DFT results

TASK predicts that BaMnO6SrZr [#216] (remark: not the ground state) has a largest on-site spin moment of 3.017 μ_B. r²SCAN gives the point defect H_i⁰ in As2MnSc6 [#189] (27-atom simulation cell) a max. displacement of host atoms of 0.107 angstrom. optB88-vdW gives the point defect P_Se (next to 1 Pt and 2 Sn) in PtSe6Sn2 [#12] (1 of 18 replaced) (remark: doubtful: it includes the strain energy of another functional's geometry) a ΔE_sub of 1.13 eV. r²SCAN predicts that Cd2CuGaSe4 [#31] has a hole eff. mass (directional harmonic avg.) of 0.290 m_0. HSE gives B2GdRu2 [#70] an electronic density of states near the Fermi level (within about 0.2 eV) of 0.249 states/eV per atom, a near-EF spin polarization of 12.40 % and a largest on-site spin moment of 7.067 μ_B. GGA-PBEsol predicts that the point defect Ag_Cu⁰ in AgCu4Zn8 [#12] (26-atom simulation cell) has an electronic density of states near the Fermi level (within about 0.4 eV) of 0.203 states/eV per atom. GGA-PBEsol gives a (11-20) slab of As4Ga4HgS [#160] (6.0-Å-thick slab) an electron affinity of 4.70 eV. r²SCAN gives the (11-20) surface of CsCrSe2 [R-3m] (9.6 Å film) an IP of 3.32 eV. GGA-PBEsol predicts that NiSiZr [#129] has an elastic stiffness c33 of 308.9 GPa, an elastic stiffness c44 of 97.59 GPa, a Hill-averaged Poisson ratio of 0.262, a longitudinal sound velocity vl (polycrystalline) of 6.680 km/s, a vt (polycrystal) of 3.794 km/s and a Debye temperature ΘD from the average sound velocity of 511.2 K. MS-B86bl predicts that the point defect Y_Pt⁰ (site 4 of 4) in CaPt8Y3 [#156] (36-atom supercell, referenced to the pure elements) (remark: doubtful: it includes the strain energy of another functional's geometry) has a formation energy E_f of 1.32 eV. DSH gives the point defect Au_Mg (next to 2 S and 4 Se) in Mg5S4Se [#139] (1 of 25 replaced) a theoretical largest gap near EF of 1.498 eV and a theoretical E_gap (HOMO-LUMO) of 0.000 eV. WC predicts that AgCaLaTe3 [#11] (remark: doubtful: it includes the strain energy of another functional's geometry) has a formation energy of -1.23 eV per atom. mBEEF predicts that the point defect Ga_Mg⁰ (12-fold site) in CuGa2Mg6 [#189] (27-atom simulation cell) has an electronic density of states near the Fermi level (within about 0.4 eV) of 0.376 states/eV per atom. r²SCAN predicts that ScIrRuAs2 [F222] has a V/N of 16.8 Å³ per atom. r²SCAN predicts that a (10-10) slab of Cu2Mg3Rh [#164] (15.2-Å-thick slab) has an electronic density of states near the Fermi level (within about 0.2 eV) of 0.381 states/eV per atom. r2SCAN+rVV10 predicts that the point defect F_O (site 3 of 7) in K2Mo2O7 [#2] (1 of 28 replaced) has a total magnetic moment per cell of 1 μ_B and a largest on-site spin moment of 0.485 μ_B.